Simulation summary

RuCo₃Ni₃ [R3m] ((0001) biaxial strain, ε = +1.5%) was studied in r2SCAN meta-GGA, where its volume equals 11.5 Å³/atom.

Within DFT (PBEsol), Ba₂Ir₂Al₇Sn [P2/m] is found to have a bulk modulus of 65 GPa.

Within rev-vdW-DF2, TiV₂SSe₅ [P3m1] is found to have a net moment of 0.17 μB/atom.

CaWF₆ [Fm-3m] was studied in RPA@r2SCAN, where its energy of formation equals -3.04 eV/atom.